DFT results

the reaction CH3CH2CH2* → CH3CH2CH* + H* on Ru(0001) by harmonic transition-state theory on rev-vdW-DF2 (remark: this method missed its lab check on barriers) -> log10(kf/s⁻¹) at 200 °C 11.6, log10(kf/s⁻¹) at 300 °C 11.9, log10(kf/s⁻¹) at 400 °C 12.1, log10(k_rev/s⁻¹) at 300 °C, per site at unit coverages 6.6